DFT results

1. F-substituted, OH-terminated amorphous Al2O3 (rearranged, 0.9 OH nm⁻² replaced), cell area 1.11 nm²: r2SCAN+rVV10 (remark: a rebuilt layer, which a real surface needn't reach; one patch of a glass that a learned potential made) lowest unoccupied level of the slab's upper half (relative to vacuum) -2.21 eV
2. AlN(10-10) with NH2 singly capping each uppermost Al and H singly capping each uppermost N, at an adsorbed HCl loading of 8.6 per nm², cell area 0.93 nm²: HSE06//r2SCAN+rVV10 (remark: a rebuilt layer, which a real surface needn't reach) lowest unoccupied level of the slab's upper half (relative to vacuum) -1.58 eV